First-principles data

compound, case, functional, remark, area share of the (211) faces [%], area share of the (100) faces [%], area share of the (001) faces [%], area share of the (010) faces [%], area share of the (011) faces [%], area share of the (201) faces [%]
Wulff shape of antipolar orthorhombic (Pbca) Hf0.5Zr0.5O2, "long axis a, bare, built from the faces (001), (010), (011), (100), (201), (210), (211)", r2SCAN+rVV10, not checked against measurements, 91, 3, 3, 4, 0.0, 0.0